Computed values

Compound & Case & Theory & Remark & Result \\
\hline
gaseous TiBr⁻ & triplet, anion of: titanium monobromide & ωB97X-D3(BJ) & - & stockholder (Hirshfeld) charge on Ti -0.55 e; stockholder (Hirshfeld) charge on Br -0.45 e; Hirshfeld spin population on the Ti atom 1.97; Hirshfeld spin population on the Br atom 0.04 \\
gaseous TiCl4(PMe3)⁺ & doublet, cation of: tetrachloro(trimethylphosphine)titanium & ωB97X-D3(BJ) & - & stockholder (Hirshfeld) charge on Ti 0.41 e; lowest Hirshfeld partial charge on any Cl atom -0.07 e; highest Hirshfeld charge on any Cl atom -0.02 e; Hirshfeld charge on the trimethylphosphine ligand 0.83 e; Hirshfeld spin population on the Ti atom 0.02; lowest spin population on an individual chlorine atom from Hirshfeld analysis 0.00 \\
gaseous Ti(NH2)(NMe2) & name: amido(dimethylamido)titanium & ωB97X-D3(BJ) & a structure keeps a stray imaginary mode & stockholder (Hirshfeld) charge on Ti 0.37 e; amido ligand charge (Hirshfeld) -0.22 e; dimethylamido ligand charge (Hirshfeld) -0.14 e; Hirshfeld spin population on the Ti atom 1.91; spin population of the amido fragment from Hirshfeld analysis 0.02; NMe2 Hirshfeld spin population 0.07 \\
gaseous TiF(NMe2) & name: (dimethylamido)fluorotitanium & ωB97X-D3(BJ) & - & stockholder (Hirshfeld) charge on Ti 0.46 e; stockholder (Hirshfeld) charge on F -0.32 e; dimethylamido ligand charge (Hirshfeld) -0.14 e; Hirshfeld spin population on the Ti atom 1.93; Hirshfeld spin population on the F atom 0.02; NMe2 Hirshfeld spin population 0.06 \\
gaseous Ti(NH2)4⁺ & doublet, cation of: tetraamidotitanium & ωB97X-D3(BJ) & - & stockholder (Hirshfeld) charge on Ti 0.68 e; lowest Hirshfeld charge on a single amido ligand -0.01 e; highest sum of Hirshfeld atomic charges within one amido ligand 0.32 e; Hirshfeld spin population on the Ti atom -0.05; min. Hirshfeld spin pop., single NH2 ligand 0.02; maximum spin population on an individual amido ligand from Hirshfeld analysis 0.87 \\
gaseous TiCl4(NCMe) & name: (acetonitrile)tetrachlorotitanium & ωB97X-D3(BJ) & - & stockholder (Hirshfeld) charge on Ti 0.39 e; Hirshfeld charge q(Cl) per atom -0.15 e; Hirshfeld charge on the acetonitrile ligand 0.22 e \\
gaseous TiClBr2⁺ & singlet, cation of: dibromochlorotitanium & ωB97X-D3(BJ) & - & stockholder (Hirshfeld) charge on Ti 0.71 e; stockholder (Hirshfeld) charge on Cl 0.05 e; Hirshfeld charge q(Br) per atom 0.12 e \\
gaseous TiBr4 & name: titanium tetrabromide & ωB97X-D3(BJ) & - & stockholder (Hirshfeld) charge on Ti 0.30 e; Hirshfeld charge q(Br) per atom -0.08 e \\
gaseous TiF2(NMe2)2⁺ & doublet, cation of: bis(dimethylamido)difluorotitanium & ωB97X-D3(BJ) & - & stockholder (Hirshfeld) charge on Ti 0.72 e; Hirshfeld charge q(F) per atom -0.21 e; Hirshfeld charge of the most electron-rich dimethylamido ligand 0.25 e; most positive Hirshfeld (stockholder) charge on a coordinated N(CH₃)₂ group 0.44 e; Hirshfeld spin population on the Ti atom -0.18; Hirshfeld atomic spin population of each F 0.00 \\
gaseous TiBr4⁻ & doublet, anion of: titanium tetrabromide & ωB97X-D3(BJ) & - & stockholder (Hirshfeld) charge on Ti 0.19 e; Hirshfeld charge q(Br) per atom -0.30 e; Hirshfeld spin population on the Ti atom 0.90; Hirshfeld atomic spin population of each Br 0.02 \\
gaseous TiCpMe & name: (cyclopentadienyl)(methyl)titanium & ωB97X-D3(BJ) & - & stockholder (Hirshfeld) charge on Ti 0.36 e; net Hirshfeld charge on the C₅H₅ ligand -0.08 e; methyl ligand charge (Hirshfeld) -0.28 e; Hirshfeld spin population on the Ti atom 1.83; Hirshfeld spin density on the cyclopentadienyl ligand 0.15; integrated Hirshfeld spin density on the methyl group 0.02 \\
gaseous TiCl2(NH2)⁺ & singlet, cation of: amidodichlorotitanium & ωB97X-D3(BJ) & - & stockholder (Hirshfeld) charge on Ti 0.84 e; Hirshfeld charge q(Cl) per atom 0.01 e; amido ligand charge (Hirshfeld) 0.13 e \\